At the GGA-PBEsol level, MoPt<sub>4</sub> in I4/m, no. 87 (biaxial ε<sub>∥</sub> = -0.5%, (001) plane) shows a lowest optical phonon at the zone centre (negative if imaginary) of 120.7 cm⁻¹.

According to HISS, MoS<sub>2</sub>Se<sub>6</sub>W<sub>3</sub> in P3m1, no. 156 ((0001) biaxial strain, ε<sub>∥</sub> = +1.5%, ε<sub>⊥</sub> = 0) has a calculated smallest direct gap of 0.847 eV.

In the lab, CSi (6H, P63mc) shows a band gap of 3.02 eV. At the HSE12 level, CSi in P-6m2, no. 187 shows a calculated band gap of 2.88 eV.

According to HSE06+D3(BJ), S<sub>3</sub>Se<sub>3</sub>SnZr<sub>2</sub> in P3m1, no. 156 has a lowest optical phonon at the zone centre (negative if imaginary) of 25.86 cm⁻¹.

According to GGA-PBEsol, Au<sub>2</sub>Si<sub>2</sub>Y in I4/mmm, no. 139 ([110], [001] shear strain component = +2.25%) (remark: without LO-TO splitting) has a highest zone-center phonon of 489 cm⁻¹.

At the r2SCAN+SOC level, CsKMg<sub>2</sub>Sb<sub>2</sub> in P4mm, no. 99 shows a calculated band gap of 1.30 eV.

At the r²SCAN level, As<sub>3</sub>PSe<sub>2</sub>Te<sub>2</sub>Zr<sub>4</sub> in P1, no. 1 shows a highest zone-centre vibration of the computed cell of 286.8 cm⁻¹ and an energy of mixing from Zr2As2TeSe and Zr2P2TeSe in the Imm2 structure of 2.080 meV/atom.

At the MACE-MPA-0 (machine-learned potential) level, HfInZn in P6<sub>3</sub>/mmc, no. 194 shows a lowest optical phonon at the zone centre (negative if imaginary) of -58.72 cm⁻¹.

According to GGA-PBEsol, GaPPt<sub>5</sub> in P4/mmm, no. 123 (uniaxial strain ε = -3% along [110]) has a density of states within about 0.2 eV of the Fermi level of 0.189 states/eV per atom, an energy relative to the unstrained cell of 15.72 meV/atom and a uniaxial stress, positive in tension of -11.73 GPa.

At the AK13 level, As<sub>2</sub>OSe<sub>2</sub> in C2/m, no. 12 shows a mean electronic relative permittivity of 7.830 and a long-wavelength refractive index (mean over directions) of 2.798.

At the HSE level, LiMoTiZr in F-43m, no. 216 (remark: doubtful: it includes the strain energy of another functional's geometry) shows a formation energy of 0.17 eV per atom.

According to r²SCAN, Ag<sub>2</sub>Mg<sub>3</sub>Sr in P6/mmm, no. 191 has a formation energy of -0.19 eV per atom.